We ran r²SCAN on r²SCAN+rVV10 geometries on a surface Co atom (bonded to 2 H and 9 Co; 0.1 Å above the adsorbate-free surface's top heavy atom) beside reacted Si2H6 (split into H4Si2 (on Co) and 2 × H (on Co)) on pristine Co(0001) (adsorption density 1.19 nm⁻²) (remark: other products may be lower) and found that its net Bader charge of the cobalt atom in the ground state is 0.16 e, its Q$_{Bader}$ of Co (final state, incl. core-hole charge) is 0.01 e, its ground-state spin moment on the cobalt atom is 1.82 Bohr magnetons and its m$_{spin}$ at the Co site (core hole present) is 0.40 Bohr magnetons.